DFT results

Within r2SCAN+rVV10, LaScTe2 (R-3m) is found to have a plasma frequency of 4.50 eV, a rms Fermi velocity of 5.79 ×10⁵ m/s, a resistivity times mean free path of 15.0 ×10⁻¹⁶ Ω m², a lowest plasma frequency of 4.41 eV, a highest plasma frequency of 4.68 eV and a resistivity times mean free path along best axis of 14.2 ×10⁻¹⁶ Ω m².

Within r2SCAN+rVV10, Ba4PdTeI2 (P2/m) is found to have a plasma frequency of 1.44 eV, a rms Fermi velocity of 2.64 ×10⁵ m/s, a resistivity times mean free path of 67.2 ×10⁻¹⁶ Ω m², a lowest plasma frequency of 0.89 eV, a highest plasma frequency of 2.04 eV and a resistivity times mean free path along best axis of 35.7 ×10⁻¹⁶ Ω m².

MoMnPt2 (P4/mmm) was studied in r2SCAN, where its plasma frequency equals 3.06 eV, its rms Fermi velocity equals 3.73 ×10⁵ m/s, its resistivity times mean free path equals 22.0 ×10⁻¹⁶ Ω m², its lowest plasma frequency equals 2.02 eV, its highest plasma frequency equals 3.47 eV and its resistivity times mean free path along best axis equals 17.3 ×10⁻¹⁶ Ω m².

Within r2SCAN, CaMg2Cu3 (P6_3/mmc) is found to have a plasma frequency of 5.42 eV, a rms Fermi velocity of 7.38 ×10⁵ m/s, a resistivity times mean free path of 13.0 ×10⁻¹⁶ Ω m², a lowest plasma frequency of 5.25 eV, a highest plasma frequency of 5.51 eV and a resistivity times mean free path along best axis of 12.5 ×10⁻¹⁶ Ω m².